When Hf2CdC [R-3m, No. 166] is calculated with PET-OMat-S (machine-learned potential) (remark: without LO-TO splitting), the highest phonon wavenumber at q = 0 (without LO–TO splitting) is 595 cm-1.
We ran PBEsol on SrBeSbH [P3m1] (+3% uniaxial strain along [0001]) (remark: without LO-TO splitting) and found that its highest phonon wavenumber at q = 0 (without LO–TO splitting) is 1435 cm-1.
When CsKO [R3m, No. 160] is calculated with MACE-MPA-0 (machine-learned potential) (remark: doubtful: it relaxed to a cell whose proportions differ from the given one's by over 8%; without LO-TO splitting), the highest phonon wavenumber at q = 0 (without LO–TO splitting) is 255 cm-1.
We ran MACE-MPA-0 (machine-learned potential) on Ge3SnTe4 [R-3m, No. 166] (remark: without LO-TO splitting) and found that its highest phonon wavenumber at q = 0 (without LO–TO splitting) is 162 cm-1.
When Ge2Sn2S3Se [Cm, No. 8] is calculated with SevenNet-l3i5 (machine-learned potential) (remark: without LO-TO splitting), the highest phonon wavenumber at q = 0 (without LO–TO splitting) is 244 cm-1.
When Ir2CuGa [Fm-3m, No. 225] (on the lattice of Ir2CuAl) is calculated with PET-OMat-S (machine-learned potential) (remark: without LO-TO splitting), the highest phonon wavenumber at q = 0 (without LO–TO splitting) is 227 cm-1.
When CdHg3TeSe3 [Cm, No. 8] is calculated with Stillinger-Weber (force field) (remark: without LO-TO splitting), the highest phonon wavenumber at q = 0 (without LO–TO splitting) is 230 cm-1.
When PtRh2Zn [Cmmm] is calculated with r2SCAN (remark: without LO-TO splitting), the highest phonon wavenumber at q = 0 (without LO–TO splitting) is 241 cm-1.
When In2GaAlAs3P [Cm, No. 8] (+1% biaxial strain in the (001) plane) is calculated with r2SCAN (remark: without LO-TO splitting), the highest phonon wavenumber at q = 0 (without LO–TO splitting) is 346 cm-1.
When Pd5Ag3 [Cmmm, No. 65] (+1.6% uniaxial strain along [010]) is calculated with PBEsol (remark: without LO-TO splitting), the highest phonon wavenumber at q = 0 (without LO–TO splitting) is 212 cm-1.
When germanium(IV) sulfide [I4_1/amd, No. 141] is calculated with HISS (remark: without LO-TO splitting), the highest phonon wavenumber at q = 0 (without LO–TO splitting) is 478 cm-1.
When PbGeSi8 [R3m, No. 160] is calculated with PET-MAD-S 1.6 (machine-learned potential) (remark: without LO-TO splitting), the highest phonon wavenumber at q = 0 (without LO–TO splitting) is 497 cm-1.
When TiAlC2 [P4/mmm] is calculated with r2SCAN (remark: without LO-TO splitting), the highest phonon wavenumber at q = 0 (without LO–TO splitting) is 609 cm-1.
We ran PBEsol on YPd2Ge2 [I4/mmm, No. 139] (+1% uniaxial strain along [100], other dimensions held) (remark: without LO-TO splitting) and found that its highest phonon wavenumber at q = 0 (without LO–TO splitting) is 264 cm-1.
When TiRh4 [I4/mmm, No. 139] is calculated with PBEsol (remark: without LO-TO splitting), the highest phonon wavenumber at q = 0 (without LO–TO splitting) is 240 cm-1.
When K3TaSeTe3 [R3m] (+2.4% uniaxial strain along [1-100], other dimensions held) is calculated with HSE06 (remark: without LO-TO splitting), the highest phonon wavenumber at q = 0 (without LO–TO splitting) is 286 cm-1.
When Ga3InAs2Sb2 [Pmm2, No. 25] is calculated with PBEsol (remark: without LO-TO splitting), the highest phonon wavenumber at q = 0 (without LO–TO splitting) is 240 cm-1.
We ran HSEsol on SrRh2B2N [I4/mmm, No. 139] (at 5 GPa) (remark: without LO-TO splitting) and found that its highest phonon wavenumber at q = 0 (without LO–TO splitting) is 1239 cm-1.
We ran PBEsol on normal spinel magnesium orthostannate [Fd-3m, No. 227] (remark: without LO-TO splitting) and found that its highest phonon wavenumber at q = 0 (without LO–TO splitting) is 700 cm-1.
When La3CoSn [Pm-3m, No. 221] (-0.8% biaxial strain in the (111) plane) is calculated with SevenNet-l3i5 (machine-learned potential) (remark: without LO-TO splitting), the highest phonon wavenumber at q = 0 (without LO–TO splitting) is 152 cm-1.
We ran MACE-MPA-0 (machine-learned potential) on Ba2Ni3S5 [Cmmm] (remark: without LO-TO splitting) and found that its highest phonon wavenumber at q = 0 (without LO–TO splitting) is 340 cm-1.
When Ba2IrZnO6 [Fm-3m] (at 6 GPa) is calculated with HSE06 (remark: not the ground state; without LO-TO splitting), the highest phonon wavenumber at q = 0 (without LO–TO splitting) is 805 cm-1.
When RuCu3Al4 [P4/mmm] is calculated with r2SCAN (remark: without LO-TO splitting), the highest phonon wavenumber at q = 0 (without LO–TO splitting) is 420 cm-1.
When KNaCs2Se2 [P4mm, No. 99] is calculated with SevenNet-l3i5 (machine-learned potential) (remark: without LO-TO splitting), the highest phonon wavenumber at q = 0 (without LO–TO splitting) is 195 cm-1.
When L12 Pt3Pb [Pm-3m, No. 221] is calculated with PET-MAD-S 1.6 (machine-learned potential) (remark: without LO-TO splitting), the highest phonon wavenumber at q = 0 (without LO–TO splitting) is 142 cm-1.
We ran PBEsol on L12 Pt3Al (-3.6% biaxial strain in the (001) plane) (remark: without LO-TO splitting) and found that its highest phonon wavenumber at q = 0 (without LO–TO splitting) is 256 cm-1.
When CsLiTeCl6 [P312, No. 149] (at 2 GPa) is calculated with PBEsol (remark: without LO-TO splitting), the highest phonon wavenumber at q = 0 (without LO–TO splitting) is 340 cm-1.
When ZnScAsSe [R3m, No. 160] is calculated with PET-OMat-S (machine-learned potential) (remark: without LO-TO splitting), the highest phonon wavenumber at q = 0 (without LO–TO splitting) is 260 cm-1.
We ran HSE06 on Hf2PtAl3 [Cmmm, No. 65] (remark: without LO-TO splitting) and found that its highest phonon wavenumber at q = 0 (without LO–TO splitting) is 317 cm-1.
When La3In2 [I4/mmm] is calculated with HSEsol (remark: without LO-TO splitting), the highest phonon wavenumber at q = 0 (without LO–TO splitting) is 110 cm-1.
We ran PBEsol on PbGe3 [P-4m2] (remark: without LO-TO splitting) and found that its highest phonon wavenumber at q = 0 (without LO–TO splitting) is 238 cm-1.
When Ge2As2Te5 [P-3m1, No. 164] (-2.25% uniaxial strain along [11-20]) is calculated with rVV10 (remark: without LO-TO splitting), the highest phonon wavenumber at q = 0 (without LO–TO splitting) is 180 cm-1.